Fe7Ni3 [P4/mmm] | r2SCAN | ρ 8.20 g/cm³ | decomposition energy (negative if stable) 33 meV atom⁻¹ | atomisation energy per atom 4.70 eV atom⁻¹ | density of states at the Fermi energy 0.65 per eV per atom
V4C3 [Cmmm] | r2SCAN | ρ 5.76 g/cm³ | decomposition energy (negative if stable) 62 meV atom⁻¹ | atomisation energy per atom 6.50 eV atom⁻¹ | density of states at the Fermi energy 0.61 per eV per atom